DFT results

Within HISS+SOC, monoclinic CH3Br (#14) is found to have a calculated smallest direct gap of 6.301 eV and a harmonic average of the effective mass of holes over crystal directions of 4.929 mₑ. Within rVV10, rhombohedral BiInS3 (#160) is found to have an average electron effective mass of 0.24 mₑ. monoclinic Ni2AgS4 (#10) was studied in DFT-r2SCAN, where its formation energy per atom equals -0.31 eV/atom. Within DFT-r2SCAN, tetragonal Y2InGa2N5 (#107) is found to have an E_onset (α = 10 μm⁻¹) of 2.840 eV, a 589 nm reflectivity of 26.20 %, a 589 nm refractive index of 3.055, an imaginary part of the refractive index at 589 nm of 0.339, a 193 nm refractive index of 2.241 and an imaginary part of the refractive index at 193 nm of 1.615. trigonal Mg2SiSe4 (#164) was studied in SOGGA, where its E_onset (α = 10 μm⁻¹) equals 3.113 eV, its 589 nm reflectivity equals 24.30 %, its 589 nm refractive index equals 2.942, its imaginary part of the refractive index at 589 nm equals 0.089, its 193 nm refractive index equals 2.508 and its imaginary part of the refractive index at 193 nm equals 2.243. Within MS2, Ta2NbSbO10 (Pm) (+4.5% biaxial strain in the (010) plane) is found to have a calculated smallest direct gap of 2.404 eV. Within DFT-r2SCAN, orthorhombic Cs3RbIr2Cl2Br10 (#25) (remark: doubtful: the average over energy may be far from the value at the Fermi level itself, and can even change the other way) is found to have a spin polarization P close to the Fermi level of -52.40 %. triclinic SrAgAuSiTe3Se (#1) was studied in DFT-HSE06, where its calculated energy gap equals 1.23 eV. Within DFT (LDA), A7 phosphorus (-1% isotropic strain within the (0001) plane) is found to have a D(E) averaged from about 0.2 eV below to about 0.2 eV above E_F of 0.201 states/eV per atom and a mean Fermi speed of 6.535 10⁵ m/s. monoclinic CuInI4 (#12) (P = 2 GPa) was studied in DFT-HSE06, where its calculated smallest direct gap equals 0.710 eV. monoclinic CaMg5ZnCu (#12) was studied in DFT-PBEsol, where its D(E) averaged from about 0.4 eV below to about 0.4 eV above E_F equals 0.460 states/eV per atom and its ΔE relative to the Imm2 configuration equals 1.350 meV per atom. Within PET-OMat-S (machine-learned potential), tetragonal CoPd (#123) is found to have a volume per atom of 13.3 Å³/atom. hexagonal Y3Rh2ZnIn3 (#189) was studied in DFT-r2SCAN, where its formation energy per atom equals -0.74 eV/atom. orthorhombic In5AlN3Sb3 (#38) was studied in HSE03, where its D(E) averaged from about 0.4 eV below to about 0.4 eV above E_F equals 0.263 states/eV per atom. Within mBEEF, Co6NiSn2Si2 (P3m1) (remark: doubtful: it includes the strain energy of another functional's geometry) is found to have a formation energy per atom of -0.18 eV/atom. Within HISS, CuV2O6 (P-1) (+1% uniaxial strain along [001]) is found to have a net magnetization of 0.11 μ_B/atom.